First-principles data

## Ca2PtZn (Amm2)
r²SCAN results
lightness (L*): 77
CIELAB a* (+ red, − green): -2
CIELAB b*: 2
C*: 3

## TaNbRhCu (Pmmm)
r²SCAN results
wavelength of the reflectance dip: 420 nm
reflectance at the dip minimum: 48 %